Simulation summary

## Ba2PdGa10 (space group I4/mmm)
r2SCAN results
remark: metallic, and in good metals electrons carry most of the heat
ratio of bulk modulus to shear modulus: 2.04
longitudinal acoustic velocity: 3.95 km/s
S-wave velocity V_S: 2.15 km/s
mean sound speed: 2.40 km/s
Debye temperature: 259 K
κ_min: 0.60 W/m·K

## La3Mg2Au3In (space group Amm2)
r2SCAN results
V/N: 25.4 Å³ per atom

## rhombohedral In3TeSe3 (space group R-3)
r2SCAN+rVV10 results
plasma frequency: 1.22 eV
v_F,rms: 2.90 ×10⁵ m/s
ρ_0λ product: 109 ×10⁻¹⁶ Ω m²
lowest free-carrier plasma energy: 1.07 eV
highest plasma frequency ω_p in any direction: 1.29 eV
ρ × λ (best axis): 96.3 ×10⁻¹⁶ Ω m²

## rhombohedral ZnGaF6 (space group R-3)
r2SCAN results
Ga NQCC (absolute value): 25.3 MHz
highest-frequency Ga NQR line: 12.7 MHz
fluorine electric field gradient (V_zz): 17.9 ×10²¹ V/m²
quadrupole asymmetry parameter for fluorine: 0.35

## monoclinic VO2Te (space group C2/m)
r2SCAN+U results
mean Bader basin volume V_Bader of V: 9.0 Å^3
mean Bader basin volume V_Bader of O: 12.5 Å^3
mean Bader basin volume V_Bader of Te: 22.2 Å^3

## hexagonal Hf4GaC2Sb (space group P-6m2)
r2SCAN results
V/N: 16.7 Å³ per atom

## Sc4Ir7Ga6 (space group Im-3m)
r2SCAN results
interband part of Im ε(ω) at a photon energy of 3 eV: 18
interband part of Im ε(ω) at a photon energy of 5 eV: 7.7

## triclinic RhP3O9 (space group P-1)
r2SCAN results
enthalpy of formation: -2.01 eV atom⁻¹